| crystal | space group | case | method | result |
|---|---|---|---|---|
| trigonal VTiCSi | P-3m1, no. 164 | - | GGA-PBEsol | lowest Γ-point phonon frequency excluding acoustic modes (imaginary reported as negative) 128.5 cm-1; ρph(300 K) in the ab plane 12.11 μΩ cm; ρph(300 K) along c 32.63 μΩ cm; dimensionless electron–phonon coupling λel-ph 0.242; electronic MFP λe (T = 300 K) 10.11 nm |
| rhombohedral Mn3CrHf2 | R-3m, no. 166 | under uniaxial strain of +1.5% in the [1-100] direction | MACE-MPA-0 (machine-learned potential) | lowest Γ-point phonon frequency excluding acoustic modes (imaginary reported as negative) 127.8 cm-1 |
| rhombohedral TlK2AsBr6 | R3, no. 146 | - | SevenNet-l3i5 (machine-learned potential) | lowest Γ-point phonon frequency excluding acoustic modes (imaginary reported as negative) 28.69 cm-1 |
| trigonal Zr4HfS3Se7 | P3m1, no. 156 | - | r2SCAN+D3(BJ) | lowest Γ-point phonon frequency excluding acoustic modes (imaginary reported as negative) 13.41 cm-1 |
| VCrIr3Mn3 | P-6m2 | - | r2SCAN meta-GGA | lowest Γ-point phonon frequency excluding acoustic modes (imaginary reported as negative) -64.40 cm-1 |
| cubic TlRhTiMg | F-43m, no. 216 | - | PET-OMAD-S+D3(BJ) (machine-learned potential) | lowest Γ-point phonon frequency excluding acoustic modes (imaginary reported as negative) 156.2 cm-1 |
| rhombohedral Bi2CaS4 | R-3m, no. 166 | - | r2SCAN+rVV10 | lowest Γ-point phonon frequency excluding acoustic modes (imaginary reported as negative) 31.42 cm-1 |
| stannite-type ZnCu2GeTe4 | - | [110] axis strained by -4.5%, remaining dimensions unchanged | r2SCAN meta-GGA | lowest Γ-point phonon frequency excluding acoustic modes (imaginary reported as negative) 50.75 cm-1 |